DFT results

Q: What does HISS give for the monoclinic Cu2CdSiS3Se (010) surface (Cm) (11.6 Å film)?
A: The electron affinity is 3.86 eV.

Task: estimate the r²SCAN+SOC result for a neutral P vacancy (site 3 of 4) in triclinic TaNb5As2P4 (P1) (48-atom cell, from the pure elements) (remark: doubtful: it includes the strain energy of another functional's geometry).
Answer: defect formation energy 4.47 eV